DFT results

bare W(110), reaction ZrCl4 → ZrCl3* + Cl* at a full inhibitor layer of (dimethylamino)trimethylsilane (bound by SiMe3(NMe2) → SiC5H14N* + ½ H2; 2.0 per nm²), less one molecule per cell,, 1.48 nm² cell, gas at 10 Pa by transition-state theory on rev-vdW-DF2//r2SCAN+rVV10 (remark: not checked against measurements; with estimated vibrations) => Arrhenius parameter E_a for the rate constant from the adsorbed state at 250 °C 0.39 eV, log10 of the rate constant from the adsorbed state in s⁻¹ at 250 °C 9.3, log k_b (base 10, backward reaction, s⁻¹) at 250 °C 12.6, log10 of the forward turnover frequency in s⁻¹ at 250 °C, neglecting the reverse reaction 4.2